Hf2Zr3Se7Te3 (space group Cm) was studied in r2SCAN+D3(BJ), where its mean spacing of neighbouring layers equals 6.414 Å. Within r2SCAN+D3(BJ), ZrSnSe4 (space group P2/m) is found to have a mean spacing of neighbouring layers of 6.166 Å. Within HSE06+D3, InAt3 (space group C2/m) is found to have a mean spacing of neighbouring layers of 7.234 Å. Ta2CrS6 (space group C2/m) was studied in r2SCAN+D3(BJ), where its mean spacing of neighbouring layers equals 5.970 Å.